First-principles data

1. La₂AlCrO₆ (Fm-3m): r2SCAN meta-GGA bulk modulus 208 GPa
2. CaGa2As2 (R-3m): r²SCAN+rVV10 calculated minimum direct band gap 0.26 eV
3. LiYb₂ZnSnSb (P3m1), nonmagnetic calculation: r2SCAN meta-GGA calculated band gap 0.0 eV
4. Cs2MnFeCl6 (Amm2): r²SCAN+rVV10 cell volume per atom 26 A^3/atom